Computed values

[r2SCAN meta-GGA] amorphous InGaZnO4, O atom (bonded to 1 Ga and 3 Zn; 2.77 Å from the defect) at interstitial H (charge -1; as a hydroxyl; nearest metals Zn at 2.4 Å, Zn at 2.4 Å, Zn at 2.4 Å, Zn at 2.9 Å and Zn at 3.0 Å) (remark: not checked against measurements; a learned potential made the glass; metals trap two of the electrons, and in HSE06 such forms are almost never as stable as charge +1; includes a lasting rearrangement of the glass; without the cell's charged background, about 0.2 eV higher per unit of positive charge; with the core hole its sign may differ): O 1s binding energy shift in the initial-state approximation, relative to the O mean in the pristine film = 0.49 eV, O 1s BE shift (initial state only, same atom, defective minus pristine) = 0.03 eV